At the r2SCAN with HSE06 band edges level, Cu_i in ordered Hf0.5Zr0.5O2 in P21 (ordered phase of the alloy, optimal growth conditions for incorporation, Cu chemical potential 0 eV relative to its elemental reference) (remark: a lower state may be missing; not checked against measurements) shows a formation energy with Fermi level at valence band top (charge +3) of -2.41 eV, a formation energy with Fermi level at valence band top (charge +2) of -1.65 eV, a formation energy with Fermi level at valence band top (charge +1) of 0.42 eV, a formation energy with Fermi level at valence band top (charge 0) of 5.19 eV, a formation energy with Fermi level at valence band top (charge -1) of 9.38 eV and a formation energy with Fermi level in mid gap of 3.27 eV. According to r2SCAN with HSE06 band edges, Ge_In in ZnInGaO4 in R3m (under the most favourable growth conditions for the dopant, Δμ_Ge = 0 eV and Δμ_In = -0.34 eV relative to the elemental phases) (remark: not checked against measurements) has a formation energy with Fermi level at valence band top (charge +1) of -2.10 eV and a formation energy with Fermi level in mid gap of -0.59 eV. At the r2SCAN+rVV10 with HSE06 band edges level, Sn on Sb's site in rhombohedral Sb2Te3 in R-3m (in the growth that favours it most, with chemical potentials relative to the elements of -0.58 eV for Sn and -0.33 eV for Sb) (remark: an unsure finite-size correction; not checked against measurements) shows a formation energy with Fermi level at valence band top (charge -1) of 0.03 eV and a formation energy with Fermi level in mid gap of -0.19 eV. At the HSE06 level, Ta_i in polar orthorhombic HfO2 in Pca21 (μ_i = μ_i(pure element) for every species) (remark: a lower state may be missing; a hybrid suits this metal reservoir poorly; not checked against measurements) shows a formation energy with Fermi level at valence band top (charge -1) of 13.12 eV. According to HSE06, C_F in α-AlF3 (μ_i = μ_i(pure element) for every species) (remark: not checked against measurements) has a formation energy with Fermi level at valence band top (charge -1) of 17.95 eV, a formation energy with Fermi level at valence band top (charge -2) of 27.18 eV and a formation energy with Fermi level at valence band top (charge -3) of 37.29 eV. According to r2SCAN+rVV10 with HSE06 band edges + a hydrogenic model with r2SCAN's band mass, Ta on W's site in 2H-WSe2 in P63/mmc (in the growth that favours it most, with chemical potentials relative to the elements of -2.34 eV for Ta and -1.37 eV for W) (remark: not checked against measurements) has a formation energy with Fermi level at valence band top (charge 0) of 0.27 eV. At the r2SCAN with HSE06 band edges level, Sn on C's site in C in Fd-3m (in the growth that favours it most, with chemical potentials relative to the elements of 0 eV for Sn and 0.12 eV for C) (remark: not converged with the cell's size; not checked against measurements) shows a formation energy with Fermi level at valence band top (charge 0) of 14.31 eV and a formation energy with Fermi level in mid gap of 14.31 eV. At the r2SCAN with HSE06 band edges + a hydrogenic model with r2SCAN's band mass level, interstitial Ru in wurtzite InN in P63mc (with chemical potentials relative to the elements of -0.97 eV for Ru) (remark: an unsure finite-size correction; a lower state may be missing; not checked against measurements) shows a formation energy with Fermi level at valence band top (charge +1) of 3.89 eV and a formation energy with Fermi level at valence band top (charge 0) of 4.56 eV. According to r2SCAN+rVV10 with HSE06 band edges, N_i in 2H-MoSe2 in P63/mmc (optimal growth conditions for doping, N at -1.03 eV on a chemical-potential scale where the pure element is 0) (remark: a lower state may be missing; not checked against measurements) has a formation energy with Fermi level at valence band top (charge 0) of 3.56 eV, a formation energy with Fermi level at valence band top (charge -1) of 4.21 eV and a formation energy with Fermi level in mid gap of 3.51 eV. At the HSE06 level, Zn_i in α-Si3N4 (μ_i = μ_i(pure element) for every species) (remark: a lower state may be missing; the guest may have taken a host atom's site; not checked against measurements) shows a formation energy with Fermi level at valence band top (charge -3) of 20.15 eV and a formation energy with Fermi level at valence band top (charge -4) of 25.80 eV. According to r2SCAN with HSE06 band edges, F_O in cubic Sc2O3 in Ia-3 (under the most favourable growth conditions for the dopant, Δμ_F = -5.81 eV and Δμ_O = -6.43 eV relative to the elemental phases) (remark: not checked against measurements) has a formation energy with Fermi level at valence band top (charge +1) of -4.42 eV, a formation energy with Fermi level at valence band top (charge -1) of 6.10 eV and a formation energy with Fermi level in mid gap of -1.57 eV. According to r2SCAN with HSE06 band edges, Ir_Ge in ordered Ge0.25Si0.75 in P-4m2 (ordered alloy, at the chemical-potential limit that minimizes the defect formation energy, μ_Ir = -1.78 eV and μ_Ge = 0 eV referenced to the elements) (remark: not checked against measurements) has a formation energy with Fermi level at valence band top (charge +1) of 1.66 eV, a formation energy with Fermi level at valence band top (charge 0) of 2.16 eV, a formation energy with Fermi level at valence band top (charge -1) of 3.00 eV and a formation energy with Fermi level in mid gap of 2.12 eV. At the r2SCAN with HSE06 band edges level, interstitial Ti in alpha-Ga2O3 in R-3c (in the growth that favours it most, with chemical potentials relative to the elements of -3.44 eV for Ti) (remark: a lower state may be missing; not checked against measurements) shows a formation energy with Fermi level at valence band top (charge +2) of -2.21 eV. At the r2SCAN with HSE06 band edges level, Ru on Ga's site in GaAl7N8 in Cm (an ordered alloy, in the growth that favours it most, with chemical potentials relative to the elements of -0.79 eV for Ru and -0.27 eV for Ga) (remark: not checked against measurements) shows a formation energy with Fermi level at valence band top (charge +2) of 1.49 eV, a formation energy with Fermi level at valence band top (charge +1) of 2.53 eV, a formation energy with Fermi level at valence band top (charge 0) of 5.44 eV, a formation energy with Fermi level at valence band top (charge -1) of 9.08 eV, a formation energy with Fermi level at valence band top (charge -2) of 13.38 eV and a formation energy with Fermi level in mid gap of 5.15 eV. At the r2SCAN with HSE06 band edges level, Ga_Te in alpha-TeO2 in P41212 (μ_Ga − μ_Ga(elemental) = 0 eV, μ_Te − μ_Te(elemental) = 0 eV) (remark: a lower state may be missing; not checked against measurements) shows a formation energy with Fermi level at valence band top (charge -2) of 4.62 eV and a formation energy with Fermi level at valence band top (charge -3) of 8.14 eV. At the HSE06 level, W_i in ZrSiO4 in I41/amd (μ_i = μ_i(pure element) for every species) (remark: a lower state may be missing; an unsure finite-size correction; a hybrid suits this metal reservoir poorly; not checked against measurements) shows a formation energy with Fermi level at valence band top (charge +6) of -10.39 eV. According to r2SCAN with HSE06 band edges, Ni_Al in YAG (Y3Al5O12) (16a site, 6-fold coordinated by O, average neighbour distance 1.92 Å, at the chemical potentials giving the lowest formation energy, μ_Ni = -1.31 eV and μ_Al = -6.84 eV referenced to the elements) (remark: an unsure finite-size correction; not checked against measurements) has a formation energy with Fermi level at valence band top (charge -3) of 16.76 eV. At the r2SCAN+rVV10 with HSE06 band edges level, As_S in ordered GeSe0.75S0.25 in P-1 (ordered alloy, at the chemical-potential limit that minimizes the defect formation energy, μ_As = -0.16 eV and μ_S = -0.6 eV referenced to the elements) (remark: not checked against measurements) shows a formation energy with Fermi level at valence band top (charge +1) of 1.23 eV, a formation energy with Fermi level at valence band top (charge 0) of 1.20 eV, a formation energy with Fermi level at valence band top (charge -1) of 1.24 eV and a formation energy with Fermi level in mid gap of 0.51 eV. According to r2SCAN+rVV10 with HSE06 band edges, B_Cd in wurtzite CdS (under the most favourable growth conditions for the dopant, Δμ_B = -0.25 eV and Δμ_Cd = -0.84 eV relative to the elemental phases) (remark: not checked against measurements) has a formation energy with Fermi level at valence band top (charge +1) of -0.10 eV, a formation energy with Fermi level at valence band top (charge -1) of 5.09 eV and a formation energy with Fermi level in mid gap of 1.02 eV. According to r2SCAN with HSE06 band edges, Zr_Al in zinc-blende AlP in F-43m (under the most favourable growth conditions for the dopant, Δμ_Zr = -1.75 eV and Δμ_Al = -0.12 eV relative to the elemental phases) (remark: not checked against measurements) has a formation energy with Fermi level at valence band top (charge +1) of 0.95 eV, a formation energy with Fermi level at valence band top (charge -1) of 5.46 eV and a formation energy with Fermi level in mid gap of 2.10 eV. According to r2SCAN with HSE06 band edges, Ir_Si in Si (under the most favourable growth conditions for the dopant, Δμ_Ir = -1.78 eV and Δμ_Si = 0 eV relative to the elemental phases) (remark: not converged with the cell's size; not checked against measurements) has a formation energy with Fermi level at valence band top (charge -1) of 3.37 eV. According to r2SCAN+rVV10 with HSE06 band edges, C_i in γ-InSe (optimal growth conditions for doping, C at 0 eV on a chemical-potential scale where the pure element is 0) (remark: a lower state may be missing; the defect may not keep this charge in a larger cell; not checked against measurements) has a formation energy with Fermi level at valence band top (charge +2) of 5.09 eV. According to r2SCAN+rVV10 with HSE06 band edges, Hf_Bi in BiSbTe3 in P2/m (ordered alloy, at the chemical-potential limit that minimizes the defect formation energy, μ_Hf = -2.5 eV and μ_Bi = -0.34 eV referenced to the elements) (remark: an unsure finite-size correction; not checked against measurements) has a formation energy with Fermi level at valence band top (charge +1) of 0.16 eV and a formation energy with Fermi level in mid gap of 0.46 eV. At the r2SCAN with HSE06 band edges level, C_O in LiNbO3-type LiTaO3 (under the most favourable growth conditions for the dopant, Δμ_C = 0 eV and Δμ_O = -3.96 eV relative to the elemental phases) (remark: not checked against measurements) shows a formation energy with Fermi level at valence band top (charge -2) of 11.26 eV.